compound  case  theory  remark  mean d_C-Ti at the adsorbate-surface interface [angstrom]  mean d_N-Ti at the adsorbate-surface interface [angstrom]  mean Bader charge of the largest adsorbed fragment of a molecule [e]  Δμ per cell vs. the uninhibited surface (positive for positive end outward) [e Å]
clean TiN(100)  full inhibitor layer of tris(dimethylamino)(methyl)silane (bound by SiMe(NMe2)3 → SiC7H20N3* + ½ H2), lateral cell area 1.78 nm², 1.1 molecules per square nanometre  r2SCAN+rVV10  its electronic state is in doubt; this layer may not form  2.22  2.45  -0.63  0.59